Calculated properties

RuRh(11-20) surface (P-6m2), d_slab = 5.4 Å by DFT (PBEsol) => computed bandgap energy 0.00 eV
diindium trioxide (In2O3) (Pbca), neutral In vacancy (V_In) (site 1 of 2), 40-site supercell, μ_O at the O-rich limit by MACE-MPA-0 (machine-learned potential) => energy of formation 3.14 eV
Si8C5Ge3 (P-4) by DFT (PBEsol) => a 4.807 Å, cell length c 9.418 Å
ZnZr2 (Fmmm) by DFT (r2SCAN) => average DOS within approximately ±0.4 eV of the Fermi level 0.837 states/eV per atom
gamma-indium(II) selenide (R3m), sheet, 2 monolayers by DFT-LDA => ionization energy 5.85 eV
ZrWC2(11-20) surface (P-6m2), d_slab = 7.7 Å by r²SCAN+SOC => average DOS within approximately ±0.2 eV of the Fermi level 0.540 states/eV per atom
Mg5ZnO6 (Amm2), neutral Zn vacancy (V_Zn), 48-atom supercell, referenced to the pure elements by SevenNet-l3i5 (machine-learned potential) => energy of formation 4.90 eV
Fe3Ni (Fm-3m) by WC => average DOS within approximately ±0.4 eV of the Fermi level 1.170 states/eV per atom, spin polarisation in the vicinity of the Fermi level -46.93 %, maximum site-projected spin moment 2.610 Bohr magnetons
scandium orthoaluminate (ScAlO3) (R32), Ga replacing Al (Ga_Al), on 1 of 8 sublattice sites by DFT (PBE) => computed largest spacing between adjacent energy levels near the Fermi level 4.301 eV, computed energy gap between occupied and unoccupied states 4.301 eV
Hf4NiP (P4/mcc) by optB86b-vdW => average DOS within approximately ±0.4 eV of the Fermi level 0.812 states/eV per atom
MgZn4S4Se (R3m), (11-20) surface, 7.7 Å film by DFT (PBEsol) => ionization energy 5.98 eV
Al3In3Se4S2, sheet by PBEsol+D3(BJ) => computed bandgap energy 2.05 eV
In4GaPAs4 (Imm2) by DFT (PBEsol) => average volume per atom 26.5 Å³/atom
TaW (Cmmm) by DFT (r2SCAN) => formation energy from the elements -0.06 eV/atom
Ta3Al5 (Pmmm), neutral Al vacancy (site 2 of 4), 32-atom cell by rSCAN => average DOS within approximately ±0.4 eV of the Fermi level 0.431 states/eV per atom
Ga3PAs2(010) surface (Imm2), d_slab = 12.0 Å by DFT (PBE) => ionization energy 4.99 eV
SnGeSi(100) surface (C2/m), 12.4 Å thick hydrogen-passivated film by DFT-LDA => ionization energy 4.52 eV
Mg2Cd2SSeTe2 (Pmm2) by PET-MAD-S 1.6+D3(BJ) (machine-learned potential) => formation energy from the elements -0.97 eV/atom
Ge2InSbTe5 (P3m1), As replacing Te (As_Te) (site 3 of 5), on 1 of 20 sublattice sites by r²SCAN+rVV10 => a 4.192 Å, cell length c 17.36 Å, average bond length at the dopant site (6 nearest neighbors) 2.967 Å, relative change in mean atomic volume -1.192 %
zinc blende boron monophosphide(110) surface, d_slab = 8.0 Å by DFT (PBE) => E_surf 1.96 J/m2
Al2NP(10-10) surface (R-3m), d_slab = 4.5 Å by MACE-MPA-0 (machine-learned potential) => E_surf 0.82 J/m2
β-trisilicon tetranitride, S replacing N (S_N) (site 2 of 2), on 1 of 16 sublattice sites by DFT-LDA (remark: doubtful: it includes the strain energy of another functional's geometry) => ΔE_sub 6.00 eV
ScInN2 (Pmm2) by DFT (PBEsol) (remark: doubtful) => effective mass of electrons 0.30 mₑ
MnFe2Co6Si3 (I4/mmm), neutral Co vacancy (next to 4 Fe and 4 Si), 24-atom cell, from the pure elements by PET-OMat-S (machine-learned potential) => energy of formation 0.96 eV